With r2SCAN meta-GGA, we obtain for Zr5RuSb3 (P63/mcm) a volume-normalised absorption cross-section of a small spherical particle in water over 400–700 nm of 12 μm²/μm³ and a volume-normalised absorption cross-section of a small spherical particle in water over 700–1350 nm of 4.9 μm²/μm³.
With r2SCAN meta-GGA, we obtain for the titanium rhodium hydride Ti2Rh6H (Fm-3m) a titanium electric field gradient (Vzz) of 0.00 ×10²¹ V/m², a rhodium electric field gradient (Vzz) of -2.23 ×10²¹ V/m², an asymmetry parameter of the electric field gradient at Rh of 0.00 and a hydrogen electric field gradient (Vzz) of 0.00 ×10²¹ V/m².
With r2SCAN meta-GGA, we obtain for the La-Ag-Zn compound La3AgZn3 (Imm2) a minimum Zn–Zn interatomic distance of 2.69 Å, a shortest Ag–Zn bond length of 2.71 Å and a shortest La–Zn bond length of 3.15 Å.
Calculations on Zr5MnRu4 (P4/mmm) with r2SCAN meta-GGA yield a reflectance dip wavelength of 440 nm and a reflectance at the dip of 47 %.
With r2SCAN meta-GGA, we obtain for the erbium molybdenum silicide Er2Mo3Si4 (P21/c) a volume-normalised absorption cross-section of a small spherical particle in water over 400–700 nm of 12 μm²/μm³ and a volume-normalised absorption cross-section of a small spherical particle in water over 700–1350 nm of 4.9 μm²/μm³.
Calculations on Sc3BSb (Pm-3m) with r2SCAN meta-GGA yield a mean atomic volume of 19.8 Å3/atom.
With r2SCAN meta-GGA, we obtain for the lanthanum copper arsenide La3Cu3As4 (I-43d) a lanthanum electric field gradient (Vzz) of 5.76 ×10²¹ V/m², an asymmetry parameter of the electric field gradient at La of 0.00, a La quadrupolar coupling magnitude of 28.7 MHz, a highest La NQR frequency of 6.15 MHz, a copper electric field gradient (Vzz) of -2.05 ×10²¹ V/m² and an asymmetry parameter of the electric field gradient at Cu of 0.00.
Calculations on Ca2LaIr2 (Immm) with r2SCAN meta-GGA yield a density of states at the Fermi energy of 0.48 per eV per atom.
With r²SCAN+U, we obtain for Ni4Ta2O9 (P-3c1) a calculated direct band gap of 3.67 eV and a calculated Eg (with SOC) of 3.50 eV.
With r²SCAN+rVV10, we obtain for C10H13ClN4O3 (P-1) an n-type DOS effective mass of 5.3 m₀, a CB effective density of states at 300 K of 3e+20 cm^-3, a splitting between the lowest and second-lowest conduction bands of 0.02 eV, a hole mass of 12 m₀, a hole density-of-states effective mass of 9.3 m₀ and an effective density of states at the valence band edge at 300 K of 7.1e+20 cm^-3.
Calculations on the Ti-Pt-Cu-Zn compound TiPtCu2Zn (P21/m) with r2SCAN meta-GGA yield an unscreened intraband plasma energy of 3.25 eV, a smallest principal Drude plasma energy ħω_p of 2.34 eV, an energy of the lowest plasmon mode of 13.69 eV, an αs (opaque sample) of 43 %, a daylight transmittance of a 10 nm film of 21 % and a hyperbolic window width of 0.00 eV.
With r²SCAN+rVV10, we obtain for the gold tin antimonide AuSn2Sb (R3m) a ρλ product along the least favorable axis of 14.6 ×10⁻¹⁶ Ω m².